## underdense amorphous InGaZnO₄ of density 4.75 g/cm³, O atom (neighbours Ga at 1.83 Å (which has 4 O), Ga at 1.84 Å (4 O), Zn at 2.03 Å (4 O)), quenched sample no. 2, free of defects, convolved with a 1 eV broadening function, energies calibrated on the observed peak of ZnO
r2SCAN with a full core hole results
remark: such values missed their lab check; a learned potential made the glass
oxygen K-edge XAS onset (0.25 Mb cross-section threshold): 532.73 eV
spectral centroid E_c of the oxygen K-edge absorption in the range 528 to 548 eV: 538.45 eV
X-ray energy at which the O K-edge absorption has its only peak: 535.2 eV